Simulation summary

cubic boron monophosphide, Rh at the B position (RhB), each chemical potential set to the energy per atom of the pure element by r2SCAN with HSE06 band edges (remark: not checked against measurements) → formation energy with the Fermi level at midgap 2.97 eV, ground-state defect charge for E_F − E_V = E_g/2 1 e
NH₂NH(ads) on Rh(211) with an initial EtCp coverage of 1.7 per nm², cell cross-section 1.78 nm^2 by r2SCAN+rVV10//rev-vdW-DF2 (remark: the same calculation in rev-vdW-DF2 missed its lab check on clean surfaces; the clean surface was searched harder than the layer; the slab's lower magnetic state isn't used; the clean surface's cell may differ in width) → coverage-induced change in adsorption energy from the clean surface (positive if weaker) 0.31 eV
beta-trisilicon tetranitride, C-Hf pair (CSi–HfSi), total spin moment of 1 μB in the +1 charge state and 0 μB in the 0 charge state, with a metastable structure in the 0 charge state by r²SCAN → total mass-weighted distortion ΔQ (+1/0) 1.94 amu^½ Å, maximum displacement of any atom between the q = +1 and q = 0 geometries 0.22 angstrom
hexagonal molybdenum(IV) telluride, Bi at the Mo position (BiMo) by r2SCAN+rVV10 with HSE06 band edges (remark: a charge may not be stable; this method missed its lab check on levels) → zero-phonon transition energy for hole capture by the q = -1 defect 0.60 eV, relaxation energy for hole capture in charge state -1 0.12 eV, average vibrational quantum for hole capture by a center of charge -1 12 meV, lower bound to the Huang-Rhys S factor for hole capture at a centre in charge state -1 10.5, ΔE_b (classical, nonradiative hole capture, q = -1) 0.48 eV, emission FWHM at room temperature for hole capture in charge state -1 0.19 eV
interstitial O near the interface of amorphous SiO2 on amorphous InGaZnO4, 3.7 Å into the amorphous InGaZnO4 from interface 1, bonded to 1 O at charge +2, bonded to 2 Ga + 1 In at charge -2 by HISS (remark: one site in one model; includes a wider rearrangement of the stack; the defect moves or rebonds away from this site; not converged with the cell's size; its depth differs with its charge; the same calculation in HSE06 missed its lab check) → effective electron correlation energy, U_eff, of the defect in charge state +1 -0.93 eV, effective electron correlation energy, U_eff, of the defect in charge state -1 -0.71 eV
bare Co(0001), intact adsorbed Pt(MeCp)Me3, coverage 1.19 per nm² by r2SCAN on r2SCAN+rVV10 geometries (remark: at best metastable, as a reacted form is lower) → electron work function (EWF) with adsorbate 3.72 eV
2H-WSe2 (P63/mmc) with O on 6.25% of the Se sites (2.0×10²¹ cm⁻³), bulk layered crystal, periodic array of neutral dopants, at the undoped r2SCAN+rVV10 lattice, no spin-orbit coupling by HSE06 on r2SCAN+rVV10 geometries (remark: not checked against measurements) → change in energy on doping of the fourth-lowest level of the split conduction band edge 0.298 eV, spectral weight of the fourth-lowest level into which the conduction band edge splits 19 %
theta-aluminium oxide, N-vacancy pair (NO–VAl), charge -2, spin 1, on the Al site with 4 O at a mean 1.77 Å and the O site with 3 Al at a mean 1.83 Å, about Cs symmetry, nucleus: O with 3 Al at 1.76 to 1.85 Å, 2.7 Å from the atom with the most spin, mean of 2 alike by HSE06 → smallest-magnitude principal value of the ¹⁷O hyperfine tensor -3.09 MHz, oxygen-17 hyperfine interaction tensor eigenvalue with the middle absolute value -3.22 MHz, oxygen-17 hyperfine interaction tensor eigenvalue farthest from zero -9.61 MHz, core contribution to the ¹⁷O Fermi contact term 1.38 MHz
reaction Si2H6* → 2 SiH3* on Si-terminated IrSi(011) (axes b < a < c) precovered with 2.5 CH2CHCH2 per nm², cell cross-section 1.57 nm^2 by harmonic transition-state theory on optB88-vdW//rev-vdW-DF2 (remark: the same calculation in rev-vdW-DF2 missed its lab check on clean surfaces' barriers; the path may rise further; only an estimate, as no saddle converged) → base-10 logarithm of the per-site reverse rate constant in s⁻¹ at 300 °C and unit coverages -12.8
Ta(110) at a terrace loading of 0.8 F/nm², etch step *TaF3 + *F → TaF4(g) (the Ta is an adatom, and takes F from the terrace), 1.23 nm^2 surface supercell by transition-state theory on RPBE//r2SCAN+rVV10 (remark: not checked against measurements; a higher saddle may lie on the way; its electronic state is in doubt; the products lie above the transition state) → log10[k(25 °C)/s⁻¹] for crossing the barrier 4.4, log10[k(250 °C)/s⁻¹] for crossing the barrier 7.9, log10[k(600 °C)/s⁻¹] for crossing the barrier 9.8
aqueous cleavage of the Sn-O bond of Sn(OH)3-OIn(OH)2(H2O) (a cluster model of an oxide of In, Ga, Zn or Sn, such as IGZO or ITO) by acid hydrolysis with H3O⁺, reactants plus 3 explicit H2O, etchant conc. 1 M, hydrolysis route by PBE0-D3(BJ)/SMD//B3LYP-D4 (remark: this method missed its lab check; the metal has fewer neighbors than in many solids, so may react far more easily than its film; the metal may hold too few waters; ωB97M-V's barriers on metals are below measured ones; forms with a further bridge, which can be much lower, were left out) → Gibbs free energy barrier at 25 °C (largest rise from the reactants or any preceding minimum) 48.1 kJ mol⁻¹, decadic logarithm of the Eyring–Polanyi rate per bond in s⁻¹ at 25 °C with etchant at 1 mol dm⁻³ 4.4
cubic scandium(III) oxide, interstitial Ta atom (Taᵢ), optimal growth conditions for doping, Ta at 0 eV on a chemical-potential scale where the pure element is 0 by r2SCAN with HSE06 band edges (remark: a lower state may be missing; not checked against measurements) → ΔE_f(q = +2) with the Fermi energy at the VBM -2.01 eV, ΔE_f(q = +1) with the Fermi energy at the VBM 1.75 eV, ΔE_f(q = 0) with the Fermi energy at the VBM 5.88 eV, ΔE_f(q = -1) with the Fermi energy at the VBM 10.79 eV
fluorinated monoclinic HfO2(-111), with 18.3 F per nm², one impact of a neutral 50 eV Ar atom, incident along the normal, on a line that passes 1.88 Å from F 1.8 Å above the top and 1.18 Å from F 1.2 Å above the top, slab at 0 K, depths below the host's highest atom, negative above it by r2SCAN molecular dynamics (remark: one trajectory, not a mean) → slab KE at t = 0.8 fs 0.00 eV, slab KE at t = 5 fs 0.00 eV, slab KE at t = 9.2 fs 0.01 eV, slab KE at t = 13.5 fs 0.40 eV, slab KE at t = 18.3 fs 4.88 eV, slab KE at t = 23.7 fs 13.90 eV
protolytic ligand substitution of AlCl₃(g) with CH₃C(O)OH(g) that produces Al(CH₃C(O)O)Cl₂(g) and releases HCl(g) by PBE0-D3(BJ)//ωB97X-D3(BJ) → ΔH of reaction at 298 K -64.8 kJ mol⁻¹
amorphous In-Ga-Zn oxide (In:Ga:Zn = 2:1:2), O atom (bonded to 2 In and 1 Zn; 2.92 Å from the defect) at interstitial H (charge -1; as a hydroxyl; nearest metals Zn at 2.4 Å, In at 2.5 Å, Zn at 2.6 Å, Zn at 3.0 Å and In at 3.0 Å) by r²SCAN (remark: not checked against measurements; a learned potential made the glass; it may ionize in a larger cell; metals trap two of the electrons, and in HSE06 such forms are almost never as stable as charge +1; includes a lasting rearrangement of the glass; without the cell's charged background, about 0.2 eV higher per unit of positive charge; with the core hole its sign may differ) → initial-state O 1s core-level binding energy shift relative to the O average in the defect-free film -0.78 eV, initial-state O 1s core-level binding energy shift relative to the same atom in the defect-free structure -0.14 eV
reaction Ni(iPr-amd)2* → Ni(iPr-amd)* + iPr-amd* on Ni/Si-terminated NiSi(111) precovered with 1.3 N(CH3)2 per nm², 1.54 nm² cell, iPr-amd: N,N'-diisopropylacetamidinate by optB88-vdW//rev-vdW-DF2 (remark: the same calculation in rev-vdW-DF2 missed its lab check on clean surfaces' barriers; the layer rearranges into a higher form than its reference, and a lower one may exist; the surface itself rearranges; DFT didn't follow the whole path) → reaction barrier measured from the adsorbed reactant 0.58 eV